Computed values

DD-PBE0 on HSE06 geometries gives the Si_C-Cl_C complex in 4H-SiC (4H polytype, charge +2, spin 1/2, on the hexagonal site of C and the quasi-cubic site of C, about Cs symmetry, nucleus: C with 4 Si at 1.84 to 1.88 Å, 1.84 Å from the atom with the most spin, mean of 2 alike) an isotropic ¹³C hyperfine coupling a of 22.8 MHz, an axial ¹³C hyperfine coupling b (A∥ = a + 2b) of 1.86 MHz and a net spin on the atom (in its Voronoi cell) of 0.026 electrons.
r2SCAN on HSE06 geometries predicts that the Be_C-As_C complex in cubic diamond (C) (charge 0, spin 1/2, about C3v symmetry, nucleus: C with 4 C at 1.52 to 1.55 Å, 2.71 Å from the atom with the most spin, mean of 3 alike) (remark: in a test radical the isotropic part was over 25% off the all-electron value) has an isotropic ¹³C hyperfine coupling a of 9.12 MHz and an axial ¹³C hyperfine coupling b (A∥ = a + 2b) of 2.20 MHz.